First-principles data

Calculations on MgV$_{6}$Ge$_{6}$ (magnesium vanadium germanide) (space group P6/mmm, no. 191) with DFT-r2SCAN yield a volume of 15.2 Å³ per atom.